With r2SCAN, we obtain for RhFe2 (space group Cmmm) (remark: metallic, and in good metals electrons carry most of the heat) a B/G of 1.96, a longitudinal wave velocity of 6.17 km s⁻¹, a shear sound velocity of 3.40 km s⁻¹, a mean acoustic wave velocity of 3.79 km s⁻¹, a Debye temperature θD of 481 K and a minimum lattice thermal conductivity of 1.3 W/m-K. Calculations on Pd9Sc2Ba (space group R-3m) with r2SCAN yield a L* (CIELAB colour) of 80, a CIELAB a* of 3, a CIE b* of 1 and a C* of 3.